Simulation summary

Q: What does DFT (PBEsol) give for K₂Li₂ThS₄ (C2/m, monoclinic)?
A: The arithmetic mean of the Voigt and Reuss shear moduli is 16.52 GPa, the E_Hill is 42.55 GPa, the Poisson's ratio (Voigt–Reuss–Hill average) is 0.288, the polycrystalline longitudinal elastic wave velocity vl is 3.962 km/s and the polycrystalline transverse sound velocity is 2.161 km/s.

Q: What does DFT (PBEsol) give for Al6PAs3Sb2 (Pm)?
A: The arithmetic mean of the Voigt and Reuss shear moduli is 35.92 GPa, the E_Hill is 91.29 GPa, the Poisson's ratio (Voigt–Reuss–Hill average) is 0.271 and the empirically predicted hardness HV is 5.424 GPa.

Task: estimate the GFN1-xTB (tight binding) result for wurtzite aluminum arsenide (P6₃mc, hexagonal).
Answer: arithmetic mean of the Voigt and Reuss shear moduli 27.53 GPa, E_Hill 72.69 GPa, C11 106.5 GPa, C12 54.29 GPa, C13 37.78 GPa and C33 134.4 GPa
Measurements on AlAs (F-43m) find a shear modulus of 44 GPa and a Young's modulus of 116 GPa.

Task: estimate the EAM (force field) result for ordered Ta₃W₀.₅Mo₀.₅ (I4/mmm, tetragonal).
Answer: arithmetic mean of the Voigt and Reuss shear moduli 78.38 GPa, E_Hill 209.0 GPa, C11 324.3 GPa, C12 130.0 GPa, C13 170.6 GPa and C33 287.2 GPa

Q: What does MACE-MPA-0 (machine-learned potential) give for Mn₄FeNi₅ (C2/m, monoclinic)?
A: The arithmetic mean of the Voigt and Reuss shear moduli is 44.26 GPa, the E_Hill is 121.1 GPa, the Poisson's ratio (Voigt–Reuss–Hill average) is 0.368, the polycrystalline longitudinal elastic wave velocity vl is 5.295 km/s, the polycrystalline transverse sound velocity is 2.418 km/s and the Debye characteristic temperature from elastic data is 349.8 K.

Task: estimate the MACE-MPA-0 (machine-learned potential) result for V5MoFe4 (P4/mmm).
Answer: arithmetic mean of the Voigt and Reuss shear moduli 69.74 GPa, E_Hill 187.6 GPa, C11 271.5 GPa, C12 174.7 GPa, C13 156.4 GPa and C33 295.2 GPa

Task: estimate the MACE-MPA-0 (machine-learned potential) result for Sc2Rh4Ag2B (I4/mmm).
Answer: arithmetic mean of the Voigt and Reuss shear moduli 45.36 GPa, E_Hill 123.3 GPa, C11 231.2 GPa, C12 75.31 GPa, C13 123.9 GPa and C33 207.6 GPa

Task: estimate the Stillinger-Weber (force field) result for ordered Zn₀.₁₂₅Hg₀.₈₇₅Se₀.₅Te₀.₅ (P3m1, trigonal).
Answer: arithmetic mean of the Voigt and Reuss shear moduli 16.78 GPa, E_Hill 45.07 GPa, C11 69.87 GPa, C12 37.66 GPa, C13 34.81 GPa and C33 77.41 GPa

Task: estimate the PET-OMAD-S (machine-learned potential) result for Hf₂ZrN₄ (Cmcm, orthorhombic).
Answer: arithmetic mean of the Voigt and Reuss shear moduli 136.8 GPa, E_Hill 345.5 GPa, Poisson's ratio (Voigt–Reuss–Hill average) 0.263, polycrystalline longitudinal elastic wave velocity vl 6.454 km/s, polycrystalline transverse sound velocity 3.661 km/s and Debye characteristic temperature from elastic data 533.6 K

Q: What does PET-MAD-S 1.6 (machine-learned potential) give for ScPdIn₂ (C2/m, monoclinic)?
A: The arithmetic mean of the Voigt and Reuss shear moduli is 25.97 GPa, the E_Hill is 69.46 GPa, the Poisson's ratio (Voigt–Reuss–Hill average) is 0.337, the polycrystalline longitudinal elastic wave velocity vl is 3.673 km/s, the polycrystalline transverse sound velocity is 1.819 km/s and the Debye characteristic temperature from elastic data is 223.4 K.

Q: What does PET-OMat-S (machine-learned potential) give for V₂RhC (P6₃/mmc, hexagonal)?
A: The arithmetic mean of the Voigt and Reuss shear moduli is 104.8 GPa, the E_Hill is 272.8 GPa, the C11 is 403.9 GPa, the C12 is 128.8 GPa, the C13 is 144.2 GPa and the C33 is 417.0 GPa.

Task: estimate the PET-OMat-S (machine-learned potential) result for ordered BaGaSn₀.₅Ge₀.₅Sb₃ (Pm, monoclinic).
Answer: arithmetic mean of the Voigt and Reuss shear moduli 12.41 GPa, E_Hill 32.49 GPa, Γ-point frequency of the computational cell's topmost phonon branch 177.8 cm^-1, ΔH_mix relative to BaGaSnSb₃ (P21/m) and BaGaGeSb₃ (P21/m) 4.271 meV/atom, Poisson's ratio (Voigt–Reuss–Hill average) 0.309 and polycrystalline longitudinal elastic wave velocity vl 2.829 km/s

Q: What does PET-OMAD-S (machine-learned potential) give for In4B4P2Sb5As (Fmm2)?
A: The arithmetic mean of the Voigt and Reuss shear moduli is 30.85 GPa, the E_Hill is 81.04 GPa, the Γ-point frequency of the computational cell's topmost phonon branch is 540.2 cm^-1, the ΔH_mix relative to In₂B₂PSb₃ (P4̄m2) and In₂B₂PAs₃ (P4̄m2) is -0.357 meV/atom, the Poisson's ratio (Voigt–Reuss–Hill average) is 0.313 and the empirically predicted hardness HV is 4.659 GPa.

Q: What does PET-OMAD-S (machine-learned potential) give for TaCuGe (Pnma)?
A: The arithmetic mean of the Voigt and Reuss shear moduli is 63.86 GPa, the E_Hill is 169.9 GPa, the Poisson's ratio (Voigt–Reuss–Hill average) is 0.330, the polycrystalline longitudinal elastic wave velocity vl is 4.546 km/s, the polycrystalline transverse sound velocity is 2.288 km/s and the Debye characteristic temperature from elastic data is 314.1 K.

Q: What does DFT (PBEsol) give for AgBiF₄ (P4/mmm, tetragonal)?
A: The arithmetic mean of the Voigt and Reuss shear moduli is 23.63 GPa, the E_Hill is 64.51 GPa, the C11 is 136.7 GPa, the C12 is 69.05 GPa, the C13 is 53.31 GPa and the C33 is 103.9 GPa.

Task: estimate the PET-OMat-S (machine-learned potential) result for Y4Ga2N (I4/mmm).
Answer: arithmetic mean of the Voigt and Reuss shear moduli 28.55 GPa, E_Hill 75.65 GPa, C11 145.9 GPa, C12 34.28 GPa, C13 51.78 GPa and C33 90.42 GPa